| formula | symmetry | case | method | remark | result |
|---|---|---|---|---|---|
| Si | - | defect pair of substitutional B and a Fe interstitial defect, charge 0, spin 3/2, about C3v symmetry, nucleus: Si with 4 Si at 2.36 to 2.39 Å and 1 Fe at 2.81 Å, 2.81 Å from the atom with the most spin, mean of 3 alike | PBEsol on HSE06 geometries | - | net spin on the atom (in its Voronoi cell) 0.003 electrons |
| 4H-SiC | P63mc, no. 186 | defect pair of an O interstitial defect and an O interstitial defect, 4H polytype, charge -1, spin 1/2, about C1 symmetry, nucleus: Si with 4 C at 1.86 to 1.90 Å, 1.86 Å from the atom with the most spin | HSE06 hybrid DFT | this charge is never the stable one | net spin on the atom (in its Voronoi cell) 0.012 electrons; net s spin on the atom (in its PAW sphere) -0.002 electrons; net d spin on the atom (in its PAW sphere) 0.007 electrons |